DFT results

Q: What does RPBE on rescaled r2SCAN geometries give for B trapped at a vacancy of C in NbC [Fm-3m] (B next to 6 Nb, including the vacancy's formation, B taken from B2H6 with release of H2, removed C referred to the pure element) (remark: not checked against measurements; the defect's cell may have distorted, which slightly raises its energy)?
A: The dissolution energy neglecting zero-point vibrations is 0.29 eV and the E_sol incl. r2SCAN ZPE is -0.02 eV.

Task: estimate the RPBE on r2SCAN geometries result for a Sn substitutional on N in trigonal Nb2N [#162] (most favorable crystallographically distinct site) (remark: not checked against measurements).
Answer: dissolution energy of Sn with bulk Sn and N2 as reference states 8.34 eV